formula, space group, case, method, result
Hg4SiS6, "Cc, monoclinic", -, r²SCANh, formation energy per atom -0.39 eV/atom
CaPbF6, Fm-3m, -, r²SCAN+rVV10, magnetic moment 0.00 μB per atom
LaPd2O4, "I4_1/a, tetragonal", "double counting: following, kelvin: 600", "PBEsol+DMFT at 600 K, paramagnetic", charge gap of the paramagnetic DMFT solution 0.0 eV; ratio of the DMFT effective mass to the band mass 1.3; Sommerfeld constant per formula unit calculated within DMFT 3.5 mJ/(mol K²); largest dynamically screened local magnetic moment along a single axis in the paramagnetic phase (DMFT) 0.1 μB; largest unscreened (instantaneous) local moment along one axis within DMFT 1.04 μB
K4PbO4, P-1, no spin, GGA-PBE, computed band gap 1.73 eV
Li2MgSiSe4, "P-42c, tetragonal", -, r²SCAN+rVV10, V/N 23.2 Å3/atom
YPt4Al, Cmmm, -, the RPA on formation and cohesion (on PBEsol's orbitals), RPA energy of formation ΔEf -1.01 eV/atom
LaPdTl, "P-62m, hexagonal", -, r²SCAN, density ρ 10.11 g/cm3; energy relative to competing phases -33 meV per atom; atomization energy per atom 4.12 eV/atom; electronic density of states at the Fermi level N(EF) 0.75 per eV per atom
antifluorite K2O, Fm-3m, -, DD-r²SCANH, computed band gap 4.74 eV
Sr2SnI6, "P-3m1, trigonal", -, r²SCAN+rVV10, formation energy per atom -1.46 eV/atom
AgBS3, P21/c, -, r²SCAN, magnetic moment 0.00 μB per atom
Mn2RhBe3, "P6_3/mmc, hexagonal", -, r²SCAN, highest magnetic moment on any atom 3.60 μB; spontaneous magnetization 0.00 T; absolute spin polarisation at the Fermi level 0.0 %; energy of the lowest non-ferromagnetic order relative to the ferromagnetic state -234.5 meV per magnetic atom
Cs2LiGaP2, "Ibam, orthorhombic", -, rev-vdW-DF2, V/N 26.9 Å3/atom